DFT results

PBE gives Ru7Rh3 (P3m1) a density of states within about 0.2 eV of the Fermi level of 0.970 states/eV per atom.

PBE gives RuGe (P6_3/mmc) (input structure: wurtzite (B4)) (remark: doubtful: it includes the strain energy of another functional's geometry) an energy of formation of 0.27 eV per atom.

PBEsol predicts that Ni5AuZn6 (Pmmm) (biaxially strained by +1% in the (100) plane) has a longest distance from Zn to its first shell of neighbours of 2.917 Å and a strain normal to the (100) plane of -1.508 %.

PET-OMAD-S (machine-learned potential) gives Zn2STe (P-4m2) (-3% biaxial strain in the (001) plane) an energy relative to the unstrained cell of 11.31 meV/atom and a mean in-plane stress, positive in tension of -2.606 GPa.

r²SCAN predicts that wolframite-type ScNbO4 (P2/c) (+1% biaxial strain in the (001) plane) has a mean electron mass of 1.71 electron masses.

MACE-MPA-0 (machine-learned potential) gives TiNbCo6 (P-6m2) ([0001], [1-100] shear strain component = +1.5%) an energy relative to the unstrained cell of 0.497 meV/atom and a shear stress of 0.882 GPa.

GLLB-SC gives Cd3ZnTe2Se2 (Amm2) a theoretical band gap of 1.07 eV.

PBEsol predicts that hexagonal ErSi2 (biaxially strained by -1% in the (0001) plane) has a volume of 17.6 Å³ per atom.